Computed values

Calculations on a neutral Zn vacancy (V_Zn) in ordered Hg0.5Zn0.5Te (P-4m2) (relative to the pure elements, supercell of 32 atoms) with PET-OMAD-S (machine-learned potential) yield a formation enthalpy of 1.7 eV.